Föppl-structure lithium peroxide, F replacing O (FO), 1 in 16 by PBE => a-axis length 3.137 Å, length of lattice vector c 7.964 Å, mean separation between the doped site and its nearest neighbour (NN) 1.968 Å, volume change per atom 2.280 %
corundum-type rhodium sesquioxide, neutral O interstitial (Oᵢ), 40-atom cell by r2SCAN => calculated largest eigenvalue gap in the neighborhood of the Fermi level 0.945 eV, calculated E_LUMO − E_HOMO 0.945 eV [expt.: undoped Rh2O3 (I, R-3c): band gap = 1.4 eV]
β-PtAl (110) surface, 6.6 Å film by optB88-vdW => electronic DOS in a window of about ±0.2 eV centered on the Fermi energy 0.370 states/eV per atom
lead(II,IV) oxide (P4₂/mbc, no. 135), neutral vacant Pb site (VPb) (3-fold site), 28-atom cell, O-rich by PW91 => energy of formation 2.20 eV
beta-Si3N4 (P63/m), (0001) surface, 5.9 Å film by PBEsol => ionization potential (IP) 6.21 eV
Pd₂AgSn₂ (112̄0) surface (P3m1, no. 156), 4.4 Å film by PBEsol => surface energy 0.95 J/m²
Ru₃Co (001) surface (C2/m, no. 12), 9.1 Å film by MACE-MPA-0 (machine-learned potential) => surface energy 2.61 J/m²
PtPdTe₂Se₂ (Pm, no. 6), neutral vacant Pt site (VPt), 24-atom cell by r2SCAN => electronic DOS in a window of about ±0.4 eV centered on the Fermi energy 0.415 states/eV per atom
TaWO₄ (110) surface (I4₁md, no. 109), 7.4 Å film by PBE => vacuum work function 4.79 eV
CuPt-ordered In₂AsSb (112̄0) surface, 6.8 Å film by MACE-MPA-0 (machine-learned potential) => surface energy 0.42 J/m²
TaMoSe4 (P-6m2) by PBE+D3(BJ) => a-axis length 3.352 Å, length of lattice vector c 12.66 Å
InGaP₂ (100) surface (Pmn2₁, no. 31), 6.0 Å film by HSE06@PBE => calculated band-gap energy 1.77 eV [expt.: InGaP2 (phase not stated): band gap = 1.83 eV (p-type)]